a free-standing (110) film of 12 cation layers cut from rock salt (Fm-3m) GaN, bare / LDA on r2SCAN+rVV10 geometries (remark: not checked against measurements) / energy of the crystal that it was cut from relative to the bulk wurtzite (P63mc) phase 872.5 meV per cation